2H-WS2 (P63/mmc) with F on 6.25% of the S sites (2.3×10²¹ cm⁻³), bulk layered crystal, periodic array of neutral dopants, at the undoped r2SCAN+rVV10 lattice, site symmetry m, no spin-orbit coupling by r2SCAN on r2SCAN+rVV10 geometries (remark: not checked against measurements; another form is close in energy, and other methods may prefer it; one dopant per cell can't show mixed charge states) => number of free carriers per dopant atom in the host bands 0.00
InP (F-43m) with Ga on 3.12% of the In sites (6.1×10²⁰ cm⁻³), periodic array of neutral dopants, at the undoped r2SCAN+rVV10 lattice, no spin-orbit coupling by HSE06 on r2SCAN geometries (remark: not checked against measurements) => number of free carriers per dopant atom in the host bands 0.00, calculated host bandgap before doping 1.397 eV, calculated HOMO–LUMO gap of the doped supercell over the sampled k-points 1.375 eV
Ge (Fd-3m) with Pb on 0.781% of the Ge sites (3.4×10²⁰ cm⁻³), periodic array of neutral dopants, at the undoped r2SCAN lattice, no spin-orbit coupling, conduction band edge taken at L by r2SCAN meta-GGA (remark: not checked against measurements) => number of free carriers per dopant atom in the host bands 0.00
Ru-substituted 2H-MoSe2 (P63/mmc, 4.17% of Mo replaced, N_Ru = 6.7×10²⁰ cm⁻³), layered bulk, q = 0 dopants in a periodic supercell, cell fixed at the host r2SCAN+rVV10 lattice, dopant site mm2, spin-orbit coupling not included by TASK on r2SCAN+rVV10 geometries (remark: not checked against measurements; another form is close in energy, and other methods may prefer it; one dopant per cell can't show mixed charge states) => number of free carriers per dopant atom in the host bands 0.00
Ge-doped cubic SrTiO3 (Pm-3m) with 6.25% of the Ti sites substituted (1.0×10²¹ cm⁻³), neutral dopants on a regular lattice, r2SCAN cell of the dopant-free crystal, SOC off by HSE06 on r2SCAN geometries (remark: not checked against measurements) => number of free carriers per dopant atom in the host bands 0.00, calculated host bandgap before doping 3.306 eV, calculated HOMO–LUMO gap of the doped supercell over the sampled k-points 3.345 eV
4H-SiC (P63mc) with S on 2.78% of the Si sites (1.3×10²¹ cm⁻³), periodic array of neutral dopants, site beside 4 C (hexagonal), at the undoped r2SCAN lattice, site symmetry m, no spin-orbit coupling by r2SCAN meta-GGA (remark: not checked against measurements; another form is close in energy, and other methods may prefer it; one dopant per cell can't show mixed charge states) => number of free carriers per dopant atom in the host bands 0.00
2H-MoTe2 (P63/mmc) doped on the Mo site to V/(V + Mo) = 12.5% (1.6×10²¹ cm⁻³), layered bulk, neutral dopants in a periodic supercell, undoped r2SCAN+rVV10 lattice parameters, without SOC by HSE06 on r2SCAN+rVV10 geometries (remark: not checked against measurements; one dopant per cell can't show mixed charge states) => number of free carriers per dopant atom in the host bands 0.00
P-site-doped InP (F-43m) with 6.1×10²⁰ Sb atoms per cm³ (3.12% of that sublattice), periodic impurity array (q = 0), undoped r2SCAN+rVV10 latt. params., w/o SOC by HSE06 on r2SCAN geometries (remark: not checked against measurements) => number of free carriers per dopant atom in the host bands 0.00, calculated host bandgap before doping 1.393 eV, calculated HOMO–LUMO gap of the doped supercell over the sampled k-points 1.355 eV
AlSb (space group F-43m) doped with O to 1.1×10²¹ cm⁻³ (6.25% substitution of Sb), neutral dopants repeated periodically, r2SCAN-rVV10 lattice constants of the undoped host, site symmetry 3m, SOC neglected by TASK on r2SCAN geometries (remark: not checked against measurements; one dopant per cell can't show mixed charge states) => number of free carriers per dopant atom in the host bands 0.00
Ta-doped Zn2SnO4 (P4122), 12.5% Ta_Zn, 3.1×10²¹ cm⁻³, periodic supercell, dopant charge state q = 0, site next to 6 O, undoped r2SCAN cell parameters, site point group 1, SOC not included by HSE06 on r2SCAN geometries (remark: not checked against measurements; one dopant per cell can't show mixed charge states) => number of free carriers per dopant atom in the host bands 0.00
anatase TiO2 (I41/amd) with Si on 1.56% of the Ti sites (4.6×10²⁰ cm⁻³), periodic array of neutral dopants, at the undoped r2SCAN lattice, no spin-orbit coupling by TASK on r2SCAN geometries (remark: not checked against measurements) => number of free carriers per dopant atom in the host bands 0.00
2H-WS2 (P63/mmc) doped on the S site to Se/(Se + S) = 6.25% (2.3×10²¹ cm⁻³), layered bulk, neutral dopants in a periodic supercell, undoped r2SCAN+rVV10 lattice parameters, without SOC by r2SCAN on r2SCAN+rVV10 geometries (remark: not checked against measurements) => number of free carriers per dopant atom in the host bands 0.00